(110) Ni2InSn surface (Fm-3m), d_slab = 4.5 Å / DFT (PBE) / E_vac − EF: 4.46 eV
CuO, slab model of the (101) surface, ca. 10 Å thick, outermost oxygen exchanged for sulfur / RPBE+D3 / E_vac − EF: 5.22 eV
Ge5SiAsP5, S incorporated on the P sublattice (site 2 of 5) in a sheet, 6.67% S substitution / r2SCAN meta-GGA (remark: doubtful) / E_vac − EF: 4.14 eV
TaWGe2Si2 (C2/m), (100) surface, 4.1 Å film / DFT (PBEsol) / E_vac − EF: 4.47 eV
rock-salt InN (Fm-3m), (001) surface, 11.6 Å film / DFT (PBE) (remark: doubtful) / E_vac − EF: 4.23 eV
(100) ordered Hf0.6Ti0.4N surface (C2/m), d_slab = 13.6 Å / DFT (PBE) / E_vac − EF: 4.07 eV
(101) PtCuAl4 surface (P4/mmm), d_slab = 6.7 Å / DFT (PBEsol) / E_vac − EF: 4.27 eV
(100) Zr3Ga2 surface (P4/mbm), d_slab = 14.5 Å / DFT-LDA / E_vac − EF: 3.90 eV